CH3C(CH2)CH3 adsorbate on Ni(111) | rev-vdW-DF2 (remark: this method missed its lab check) | adsorption energy (negative values indicate binding): -1.11 eV | ΔE_f [CH4(g)/H2(g) reference]: 2.18 eV
pristine Pt(111), ordered monolayer of the sulfonic acid C18H38O3S (R-SO3H → RSO3* + ½ H2, R = octadecyl), coverage 3.75 molecules nm⁻², 1 per surface cell | r2SCAN+rVV10 on rev-vdW-DF2 geometries (remark: this kind of calculation missed its lab check; such changes were mostly too negative) | work function shift relative to the uncoated surface: -0.17 eV
reaction Cu(P(CH3)3)(Cp)* → Cu(Cp)* + P(CH3)3* on Al/Cu-terminated η2-CuAl(001) (axes b < c < a) | optB88-vdW//rev-vdW-DF2 (remark: this method puts whole depositions too far uphill) | reaction energy E_rxn, non-interacting separate adsorbates: -0.48 eV
hydroxylated (-111) face of monoclinic-phase ZrO2 bearing 4.5 bridging OH groups per square nanometer, C atom (bonded to 2 H and 2 C; one of 2 alike) of intact adsorbed BuNH2, surface coverage 0.75 nm⁻² | HSE06 ΔSCF on r2SCAN+rVV10 geometries (remark: not checked against measurements; a bond of the surface opens) | core-level C 1s binding-energy shift (relative to C bonded to 2 H and 2 C in gaseous BuNH2, a mean over 2 such atoms): -0.79 eV
WCl5 at Si-terminated WSi2(112) (tetragonal polymorph) precovered by 3.2 N(CH3)2 per nm², lateral cell area: 1.24 nm² | r2SCAN+rVV10//rev-vdW-DF2 (remark: the same calculation in rev-vdW-DF2 missed its lab check on clean surfaces) | adsorption energy (negative values indicate binding): -1.95 eV | coverage-induced change in adsorption energy from the clean surface (positive if weaker): 1.25 eV
baddeleyite-type HfO2, pair made of Sr incorporated on the Hf sublattice and S incorporated on the O sublattice, charge +1, spin 1/2, on the O site with 3 Hf at a mean 2.08 Å, about C1 symmetry, nucleus: O with 4 Hf at 2.12 to 2.28 Å, 2.8 Å from the atom with the most spin | HSE06 hybrid DFT (remark: this charge is never the stable one) | ¹⁷O A-tensor eigenvalue of smallest magnitude: -2.34 MHz | ¹⁷O HFC principal value A_ii (second largest in magnitude): -2.52 MHz | ¹⁷O principal hyperfine coupling constant (largest in magnitude): -8.99 MHz | core-polarisation term of the isotropic ¹⁷O HFCC: 1.50 MHz
cubic BN in F-43m, cubic, interstitial Zn, electrically neutral | GGA-PBEsol (remark: from a small supercell, whose images affect the defect strongly) | nearest-neighbor Zn–N distance: 1.79 angstrom | k_stretch(Zn–N) for the nearest N: 21.9 eV/Å² | separation of zinc from its 2nd nearest neighbouring nitrogen atom: 1.79 angstrom | k_stretch(Zn–N) for the 2nd closest N atom to Zn: 20.4 eV/Å² | Zn–N distance (3rd nearest N atom): 1.82 angstrom | Zn–N stretching force constant for the 3rd nearest N atom: 18.4 eV/Å²
the reaction SiH2I2* → SiHI2* + H* on Si-terminated CoSi2(111) precovered with 1.3 iPr-amd per nm², 1.49 nm² cell, iPr-amd: N,N'-diisopropylacetamidinate | RPBE//rev-vdW-DF2 (remark: not checked against measurements) | reaction energy E_rxn, non-interacting separate adsorbates: 0.02 eV
Mg_5 cluster on the bare buckled-dimer Si(100) surface in its p(2×2) cell, most stable structure located, not reacted with the substrate | rev-vdW-DF2 (remark: the same calculation in r2SCAN+rVV10 missed its lab check; may include a change of the surface itself; an atom lies within the surface; a cluster changed between flat and heaped in this method) | E_b = [n E_adatom/slab − E_cluster/slab − (n − 1) E_slab]/n: 0.02 eV | dissociation energy for loss of one atom as an isolated adatom: -0.07 eV
H-passivated Ge(111) slab, one H per top Ge atom, with 1.6 H per square nanometre adsorbed on it, A = 1.25 nm² per surface cell | r2SCAN+rVV10 (remark: a rebuilt layer, which a real surface needn't reach; this method missed its lab check on level shifts) | change in vacuum level on surface modification, aligned to the potential in the slab interior: 0.12 eV
α-cristobalite SiO2(101) surface with 4.9 single silanol groups per nm², surface O atom (bonded to H and Si, and to La of the adsorbate; level with the adsorbate-free surface's top heavy atom) beside the adsorbed product of the step O-La(C5H5)2* + O3 → O-La(C5H5)(C5H5O3)* (earlier: LaCp3 binds at O-H and loses Cp as CpH), surface coverage 0.61 nm⁻² | r2SCAN+rVV10 (remark: the product may have lower forms) | bond length d(O-H): 0.97 angstrom | bond length d(O-Si): 1.64 angstrom | surface–adsorbate O–La bond length: 2.78 angstrom
β-Si3N4, pair made of interstitial O and P incorporated on the Si sublattice, net magnetization 1 μB (q = -2), 0 μB (q = -3), metastable geometry for q = -3 | DD-r2SCAN (remark: one charge is never the lowest (negative U); such values missed their lab check) | energy released on relaxing charge state -2 from the equilibrium geometry of charge state -3 to its own: 2.01 eV | energy released on relaxing charge state -3 from the equilibrium geometry of charge state -2 to its own: 2.23 eV